Simulation summary

HSE06-D3(BJ)//r2SCAN+rVV10 with a ωB97M-V cluster correction predicts that the reaction Zn-O-H* + InMe3 → Zn-O-InMe2* + CH4 (next cycle's ligand exchange; following O-H* + ZnMe2 → O-ZnMe* + CH4 and then O-ZnMe* + H2O → O-Zn(OH)* + CH4; the grafted Zn is bonded to one O and one OH of the surface) on (101)-oriented alpha-cristobalite SiO2 with a silanol number of 4.9 OH/nm2 (all single silanols) (cell area 1.63 nm²) (remark: r2SCAN+rVV10 missed its lab check on barriers; a lower path may exist) has a transition-state energy relative to the separated reactants of 0.06 eV.
HSE06-D3(BJ)//r2SCAN+rVV10 gives the reaction O-InMe2* + O3 → O-InMe(OOOMe)* (oxidant's insertion; following O-H* + InMe3 → O-InMe2* + CH4; the grafted In is bonded to one O and one OH of the surface) on hydroxylated bixbyite In2O3(111), with 3.4 bridging OH per nm² (1.78 nm² cell) (remark: not checked against measurements; a barrierless path may exist; one determinant describes ozone poorly; the saddle may be that of another motion) a transition-state energy relative to the separated reactants of -0.54 eV and a reverse barrier height with respect to an intermediate of 2.48 eV.
PBE0-D3(BJ) on r2SCAN+rVV10 geometries predicts that the reaction As-As + HF → As-F + H-As of one molecule with one As-As bond in As2Se3 (amorphous) (typical homopolar bond of 2.51 Å, target As with 2 Se and 1 As neighbours, departing As with 2 Se and 1 As making 94° and 101° with the bond) (remark: barely checked against measurements; a learned potential made the glass; probably about 0.2 eV too low, to judge by coupled cluster on molecules; the highest of 3 saddles; a higher saddle may lie on the way) has a transition state energy E_TS (referenced to the free gas and pristine glass) of 1.68 eV and a reaction barrier measured from the molecule's most stable state beside the bond of 1.87 eV.
r2SCAN on r2SCAN+rVV10 geometries predicts that the reaction Si-O + HCl → Si-Cl + H-O of one molecule with one Si-O bond in HfSiO4 (amorphous) (scission of a representative 1.62 Å bond, with 4 O around the attacked silicon and 2 Si subtending 138° at the leaving oxygen) (remark: barely checked against measurements; a learned potential made the glass; other bonds change too; probably about 0.2 eV too low, to judge by coupled cluster on molecules; the search is unsure in glasses with a metal; the attacked bond doesn't fully break) has a transition state energy E_TS (referenced to the free gas and pristine glass) of 2.11 eV.
r2SCAN on r2SCAN+rVV10 geometries gives the reaction Ta-N + NH3 → Ta-NH2 + H-N of one molecule with one Ta-N bond in Ta3N5 (amorphous) (single 1.97 Å bond picked for low TS energy, attacked Ta 5-fold coordinated by N, leaving N 3-fold coordinated by Ta with its other bonds at 100° and 135° to this one) (remark: barely checked against measurements; a learned potential made the glass; other bonds change too; probably about 0.2 eV too low, to judge by coupled cluster on molecules; the search is unsure in glasses with a metal; the attacked bond doesn't fully break) a transition state energy E_TS (referenced to the free gas and pristine glass) of 0.73 eV.
r2SCAN on r2SCAN+rVV10 geometries predicts that the reaction Si-C + HCl → Si-Cl + H-C of one molecule with one Si-C bond in amorphous SiOCN network in which 11% of the atoms are hydrogen (simulation cell Si40O40N18C10H14) (lowest among the bonds of this kind examined) (remark: barely checked against measurements; the glass is a bond-switching model; probably about 0.2 eV too low, to judge by coupled cluster on molecules; includes a lasting rearrangement of the glass; a higher saddle may lie on the way) has a transition state energy E_TS (referenced to the free gas and pristine glass) of 0.98 eV.
r2SCAN+rVV10 gives the reaction Si-O + NH3 → Si-NH2 + H-O of one molecule with one Si-O bond in CaMgSi2O6 (amorphous) (one bond selected for low product energy, r = 1.65 Å, CN(attacked Si) = 4 O, CN(leaving O) = 1 Si + 2 Mg, angles to the bond at the leaving atom 113° and 125°) (remark: barely checked against measurements; a learned potential made the glass; probably about 0.2 eV too low, to judge by coupled cluster on molecules; the search is unsure in glasses with a metal) a transition state energy E_TS (referenced to the free gas and pristine glass) of 2.10 eV.
rev-vdW-DF2 on r2SCAN+rVV10 geometries predicts that the reaction Ga-O + H2O → Ga-OH + H-O of one molecule with one Ga-O bond in InGaZnO4 (amorphous) (one site chosen for a low-lying TS, bond length 1.91 Å, attacked Ga neighbors: 5 O, leaving O neighbors: 2 Ga + 1 In, angles to the bond: 104°, 105°) (remark: barely checked against measurements; a learned potential made the glass; other bonds change too; probably about 0.2 eV too low, to judge by coupled cluster on molecules; the search is unsure in glasses with a metal; a higher saddle may lie on the way) has a transition state energy E_TS (referenced to the free gas and pristine glass) of -0.01 eV.
r2SCAN on r2SCAN+rVV10 geometries gives the reaction Si-O + H2S → Si-SH + H-O of one molecule with one Si-O bond in Si22C22O33H66 supercell representing low-k OSG (SiCOH) with one terminal methyl per Si (3-bond average, typical sites) (remark: barely checked against measurements; the glass is a bond-switching model; probably about 0.2 eV too low, to judge by coupled cluster on molecules; at some sites a higher saddle may lie on the way) a transition state energy E_TS (referenced to the free gas and pristine glass) of 2.05 eV and a reaction barrier measured from the molecule's most stable state beside the bond of 2.06 eV.
rev-vdW-DF2 on r2SCAN+rVV10 geometries predicts that the reaction Si-H + HCl → Si-Cl + H2 of one molecule with one Si-H bond in silicon-rich hydrogenated amorphous silicon nitride (SiN:H) with 13% H (modelled as Si52N56H16) (at one 1.48 Å bond picked for a low transition state, with the attacked Si bonded to 1 H and 3 N, and the leaving H to 1 Si) (remark: barely checked against measurements; the glass is a bond-switching model; probably about 0.2 eV too low, to judge by coupled cluster on molecules) has a transition state energy E_TS (referenced to the free gas and pristine glass) of 0.72 eV and a reaction barrier measured from the molecule's most stable state beside the bond of 1.06 eV.
rev-vdW-DF2 on r2SCAN+rVV10 geometries predicts that the reaction P=O + HCl → P(Cl)-OH of one molecule with one P=O bond in phosphorus-doped oxide (PSG) with 1 P per 8 Si (Si32P4O74 cell) (one 1.45 Å P=O double bond selected for low transition-state and low product energies, attacked P with 4 O neighbours, its double-bonded O with 1 P neighbours) (remark: barely checked against measurements; the glass is a bond-switching model; probably about 0.2 eV too low, to judge by coupled cluster on molecules; a higher saddle may lie on the way) has a transition state energy E_TS (referenced to the free gas and pristine glass) of 0.96 eV and a reaction barrier measured from the molecule's most stable state beside the bond of 0.05 eV.
r2SCAN on r2SCAN+rVV10 geometries gives the reaction Si-O + H2 → Si-H + H-O of one molecule with one Si-O bond in amorphous SiOₓ with x = 1.75 (modelled as Si40O70) (at one 1.61 Å bond picked as typical, with the attacked Si bonded to 4 O, and the leaving O to 2 Si at an angle of 123° to the bond) (remark: barely checked against measurements; the glass is a bond-switching model; probably about 0.2 eV too low, to judge by coupled cluster on molecules; the highest of 2 saddles) a transition state energy E_TS (referenced to the free gas and pristine glass) of 2.85 eV and a reaction barrier measured from the molecule's most stable state beside the bond of 2.86 eV.
r2SCAN+rVV10 predicts that the reaction La-O + H2 → La-H + H-O of one molecule with one La-O bond in LaAlO3 (amorphous) (3-bond average, typical sites) (remark: barely checked against measurements; a learned potential made the glass; probably about 0.2 eV too low, to judge by coupled cluster on molecules; the search is unsure in glasses with a metal; at some sites the attacked bond doesn't fully break; at some sites it includes a lasting rearrangement of the glass) has a transition state energy E_TS (referenced to the free gas and pristine glass) of 1.88 eV.
PBE0-D3(BJ) on r2SCAN+rVV10 geometries gives the reaction Si-O + H2S → Si-SH + H-O of one molecule with one Si-O bond in a-SiO2 (1 OH per 6 Si, Si36O75H6 supercell) (local geometry of one site selected for a low transition state: Si–O 1.61 Å, Si–O–Si 140°, 4 O nearest neighbours at the attacked Si, 2 Si at the leaving O) (remark: barely checked against measurements; the glass is a bond-switching model; probably about 0.2 eV too low, to judge by coupled cluster on molecules; the highest of 2 saddles) a transition state energy E_TS (referenced to the free gas and pristine glass) of 1.00 eV and a reaction barrier measured from the molecule's most stable state beside the bond of 1.53 eV.
HSE06-D3(BJ)//r2SCAN+rVV10 predicts that the etch step (*Ge)(*Si)GeCl2 + Cl(g) → (*Si)GeCl3 + *Ge• (Cl• breaking the Ge-Ge back bond; once the site has reacted with 1 Cl2) on Cl-terminated Si0.5Ge0.5(100)-(2×1) surface with one Cl per dimer atom (at a site where one Ge atom starts bonded to Cl at 2.18, Cl at 2.27, Si at 2.44, Ge at 2.53 Å, 1.22 nm² cell) (remark: this method missed its lab check on barriers; includes the strain of a crowded layer; one random arrangement of the alloy; semilocal DFT tends to lower or remove radicals' barriers; the saddle may be that of another motion; without the halogen atom's spin-orbit coupling) has a transition-state energy relative to the separated reactants of -0.16 eV.
PBE0-D3(BJ) on r2SCAN+rVV10 geometries gives the reaction Si-H + CH3OH → Si-OCH3 + H2 of one molecule with one Si-H bond in amorphous hydrogenated silicon with 10 at.% hydrogen content (simulated as H12Si108) (3-bond average, typical sites) (remark: barely checked against measurements; a learned potential made the glass; some cells of the glass have a lower form; probably about 0.2 eV too low, to judge by coupled cluster on molecules) a transition state energy E_TS (referenced to the free gas and pristine glass) of 1.98 eV.